Calculated properties

| compound | space group | theory | result |
|---|---|---|---|
| Zn₃PdTi₁₂ | P4/mmm | r²SCAN | average Bader charge of Ti 0.60 e; average Bader charge of Pd -2.29 e; average Bader charge of Zn -1.63 e |
| YLa₂Se₄ | Cmcm | r2SCAN+rVV10 | average Bader charge of La 1.72 e; average Bader charge of Y 1.94 e; average Bader charge of Se -1.34 e |